Crystal	System	Theory	Remark	Distance from Hf to its nearest bonded Cl neighbour [Å]	Longest Hf-Cl bond distance [Å]	Minimum Hf–Si bond distance to the substrate [Å]	Maximum bond length r_max(Hf–Si_surf) [Å]	Perpendicular height above the outermost heavy atom of the adsorbate-free substrate [Å]
unpassivated silicon (100) in the p(2×2) tilted-dimer structure	Hf atom (in Cl3Hf; bonded to 3 Cl, and to 2 Si of the surface) of the adsorbed product of the step HfCl4 → HfCl3* + Cl*, coverage 0.85 per nm²	r2SCAN+rVV10	the product may have lower forms	2.30	2.38	2.73	2.94	1.7